DFT results

At the DD-PBE0 on HSE06 geometries level, Na on C's site in C (space group Fd-3m) (charge -2, spin 1/2, about C3v symmetry, nucleus: C with 4 C at 1.47 to 1.56 Å and 1 Na at 2.46 Å, 1.47 Å from the atom with the most spin, mean of 3 alike) shows an isotropic ¹³C hyperfine coupling a of -21.4 MHz, an axial ¹³C hyperfine coupling b (A∥ = a + 2b) of -1.07 MHz and a net spin on the atom (in its Voronoi cell) of -0.004 electrons.